{"formula": "tetragonal Br2O", "sg": "I41/amd", "xc": "r2SCAN+D4", "formation energy [eV/atom]": 0.28}
{"formula": "tetragonal YBi(AsO4)2", "sg": "I-4m2", "xc": "HSE06", "formation energy [eV/atom]": -1.89}
{"formula": "tetragonal Sn2PS", "sg": "P4/mmm", "xc": "r²SCAN", "formation energy [eV/atom]": -0.17}
{"formula": "NaZr2Te6", "sg": "Pmm2", "xc": "r2SCAN+rVV10", "formation energy [eV/atom]": -0.90}